DFT results

## Ag3 Au2 Cd1 in P6̄2m, (112̄0) facet
r²SCAN results
E_surf: 0.89 J m⁻²

## Bi2OCl2F2 in C2/m, (10-1) surface
r2SCAN+rVV10 results
E_surf: 0.26 J m⁻²

## B2 TiNi in Pm-3m, (221) surface, no spin
r²SCAN results
E_surf: 2.02 J m⁻²

## chalcopyrite copper gallium telluride, (110) facet
r²SCAN results
E_surf: 0.37 J m⁻²

## CsCl-type ScCd, (111) facet
r²SCAN results
E_surf: 1.39 J m⁻²

## C2 Ga1 Ta3 in P3̄m1, (0001) facet
r²SCAN results
E_surf: 2.05 J m⁻²

## Ir3 P1 Pd1 in I4/mmm, (001) facet
r²SCAN results
E_surf: 1.07 J m⁻²

## Ta2GaC in R3m, (01-15) surface
r²SCAN results
E_surf: 2.21 J m⁻²

## Sb1 Ti2 in I4/mmm, (001) facet
r²SCAN results
E_surf: 0.96 J m⁻²

## cubic lead titanate, (100) facet, another cut
r²SCAN results
E_surf: 0.89 J m⁻²

## Al1 Mo2 Nb1 in P4₂/mmc, (001) facet
r²SCAN results
E_surf: 2.70 J m⁻²

## La3 Sb1 in Pm3̄m, (110) facet
r²SCAN results
E_surf: 0.87 J m⁻²

## L12 TiIr3 in Pm-3m, (111) surface
r²SCAN results
E_surf: 2.72 J m⁻²

## orthorhombic calcium chloride in Pnnm, (110) facet
r²SCAN results
E_surf: 0.28 J m⁻²

## C15 LaOs₂, (110) facet
r²SCAN results
E_surf: 1.58 J m⁻²

## cubic silver oxide, (111) facet
GGA-PBE results
E_surf: 0.40 J m⁻²

## Al2 Pd2 Zn1 in P3̄m1, (0001) facet
r²SCAN results
E_surf: 1.48 J m⁻²

## Mg₂TiO₄ (magnesium orthotitanate) in Pnma, (120) facet
r²SCAN results
E_surf: 1.29 J m⁻²

## Lu1 Mg1 Tl1 in P6̄2m, (213̄1) facet
r²SCAN results
E_surf: 1.12 J m⁻²

## K1 P2 Rh2 in I4/mmm, (001) facet, another cut
GGA-PBE results
E_surf: 0.50 J m⁻²

## In1 Mg1 Sc1 in P3m1, (112̄0) facet
r²SCAN results
E_surf: 0.98 J m⁻²

## ZrNbRe2 in Fm-3m, (110) surface
r²SCAN results
E_surf: 2.85 J m⁻²

## B2 Os3 Ru3 Th2 in R3̄m, (011̄2) facet
r²SCAN results
E_surf: 2.59 J m⁻²

## C15 LuNi₂, (100) facet, another cut, no spin
r²SCAN results
E_surf: 2.00 J m⁻²